When inward transport of atomic hydrogen at the Al3Ta (110) facet terminated by aluminum (most weakly bound atom of a 10.0 atoms/nm² H adlayer (7 per cell), the rest remaining adsorbed, from its most stable subsurface site within 2.15 Å of the surface to its most stable site at a depth of 2.15–5 Å) is calculated with BEEF-vdW on rescaled rev-vdW-DF2 geometries (remark: not checked against measurements; a lower route may have been missed), the overall energy barrier without zero-point correction is 1.01 eV.
When the band of the bend of OH bonded to Si (mixed with the Si-O stretch of OH bonded to Si; motion of the slab's own bonds; the 4th highest in wavenumber of 4 such; 3 modes per cell) on amorphous SiO2 with 4.1 OH per nm² (1.5 nm² cell) is calculated with r2SCAN+rVV10 (remark: one small patch, and a learned potential made the glass; less sure, as it couples to atoms that were held), the assigned motion's contribution to the vibrational band is 54 %.
When CCHCHCHCC* dissociation into CCHCHCHC* and C* on Ru(0001) is calculated with r2SCAN+rVV10//rev-vdW-DF2 (remark: the same calculation in rev-vdW-DF2 missed its lab check), the forward activation barrier from the adsorbed reactant is 1.00 eV.
We ran LAK on r2SCAN geometries on an In atom (bonded to 5 O; 3.42 Å from the defect) at interstitial H (charge -1; as H on metal; nearest metals Zn at 1.7 Å, In at 2.1 Å, Zn at 2.9 Å, Ga at 3.0 Å and In at 3.2 Å) in amorphous-phase InGaZnO4 (remark: such values missed their lab check, which had only other elements; a learned potential made the glass; usually not the lowest form at this charge; includes a lasting rearrangement of the glass) and found that its QCC C_Q for In-115 is 206 MHz.
We ran r2SCAN+rVV10//rev-vdW-DF2 on solid Mo(C5H4tBu)2Cl2 (molecular crystal, space group P21) (remark: the same calculation in rev-vdW-DF2 missed its lab check on differences between like compounds) and found that its energy of sublimation in the static-lattice approximation is 167.7 kJ/mol and its enthalpy of sublimation at 298 K is 161.9 kJ/mol.
When SiMe3(NMe2) adsorbed on bare monoclinic HfO2(001) (non-dissociative adsorption, θ = 0.95 nm⁻²) is calculated with r2SCAN+rVV10 (remark: the surface is metastable, as it has a lower form; a bond of the surface opens), the shortest N(adsorbate)-Hf(surface) bond length is 2.36 Å, the largest change in d(Si–N) from the free to the adsorbed molecule is 0.108 Å, the largest change in d(C–N) from the free to the adsorbed molecule is 0.042 Å and the largest change in d(Si–C) from the free to the adsorbed molecule is 0.011 Å.
When the reaction Hf(NMe2)4 → C8H23HfN4* + H* (by C-H scission, with the H going to the surface's O; Hf(NMe2)4 = tetrakis(dimethylamido)hafnium) on Mo(110) with a (2×1) overlayer of 0.5 ML O in threefold hollow sites (1.12 nm² supercell) is calculated with r2SCAN+rVV10 (remark: other bonds change too), the bond distance of the new H-O bond in the final state is 0.96 Å.
When the step along [1-10] on the (110) surface of RuAl (ruthenium monoaluminide) (space group Pm-3m) (1 ML step without reconstruction, from vicinal (3 3 -1) (w_terrace = 8.9 Å), 2nd most stable step-edge termination at mid-range μ in PBEsol, CN_min = 7 (Ru), ΔN_Al = −0.5 per period referenced to bulk and terraces, at the 7-coordinate Ru site, neighbour cutoff 3.09 Å) is calculated with GGA-PBEsol, the outward relaxation perpendicular to the vicinal surface relative to the bulk-terminated position is -0.34 Å, the mean bond strain with respect to the bulk crystal is -5.6 % and the centroid of the occupied d-projected DOS with respect to E_F is -2.04 eV.
When the etch step (*Si)SiCl3 → *SiCl + SiCl2(g) (SiCl2 leaving; once the site has reacted with 2 HCl) on Si(111), with one H on each top Si atom (1.15 nm² cell) is calculated with HSE06-D3(BJ)//r2SCAN+rVV10 (remark: r2SCAN+rVV10 missed its lab check on barriers), the activation energy is 1.86 eV, the reverse activation barrier relative to the adsorbed products is 0.41 eV and the overall activation energy with desorption included, taken as the largest climb from any state to a later one is 1.95 eV.
We ran r²SCAN on an O vacancy holding two H in amorphous In-Ga-Zn oxide (In:Ga:Zn = 5:1:6) (remark: a learned potential made the glass; not checked against measurements) and found that its σ(ΔE) over sites per H for vacancy filling from H2(g), q_empty = 0, q_filled = 0, E_F = E_CBM is 0.18 eV and its σ(ΔE) over sites per H for vacancy filling from H2(g), q_empty = +2, q_filled = 0, E_F = E_CBM is 0.14 eV.
When a regular Al-O bond near the interface of Al2O3 on Ga-terminated GaAs(001) (1.2 Å into the amorphous Al2O3 from interface 1, the upper cation-terminated (001) face of GaAs against Al2O3, total charge 0, reaction: Al-O + H2 → Al-H + H-O) is calculated with HISS + transition-state theory with a kT/h prefactor (remark: one path at one site in one model; not checked against measurements), the common logarithm of the forward rate coefficient in s⁻¹, with zero-point correction, at 125 °C is 4.2 and the common logarithm of the forward rate coefficient in s⁻¹, with zero-point correction, at 400 °C is 8.0.